Task: estimate the r2SCAN result for S in place of Ge or Si at the interface of Ge on Si(111) (1.95×10¹⁴ per cm²).
Answer: energy difference ΔE for Ge-site substitution in bulk-like Ge, measured from the main interface site 0.49 eV

Q: What does r2SCAN give for N segregated at the SiO2/Si(001) interface on the Si site, roughened interface model (incorporated dose: 1.69x10^14 at/cm2) (remark: another sort of site lies lower; energies inside the oxide are probably several eV too high; a lone dopant may differ; an idealized interface; this method failed its lab check)?
A: The E_rel of an interstitial in bulk Si vs. the main interface site is 1.62 eV, the energy difference ΔE for Si-site substitution in bulk-like Si, measured from the main interface site is 1.80 eV, the substitutional dopant energy in the sixth silicon atomic layer from the interface, referenced to the primary interface site is 1.71 eV, the ΔE (substituting for Si in Si atomic layer 3, relative to the main interface site) is 1.37 eV, the ΔE vs. main interface site (Si site, atomic layer 1 of Si) is 4.31 eV and the relative energy (Si site in the 2nd Si atomic layer vs. main interface site) is 0.00 eV.

Q: What does r2SCAN give for B substituting for Si at the WSi2(110)/Si(111) interface (incorporated dose: 1.95x10^14 at/cm2) (remark: the contact is strongly strained; a lone dopant may differ; an idealized interface; this method failed its lab check)?
A: The E_rel (Si site, WSi2 interior, main interface site = 0) is 1.60 eV.

Q: What does r2SCAN give for B in place of Al or In at the interface of In0.5Al0.5As on InP(001) (1.43×10¹⁴ per cm²)?
A: The E_rel (Al site, In0.5Al0.5As interior, main interface site = 0) is 0.24 eV.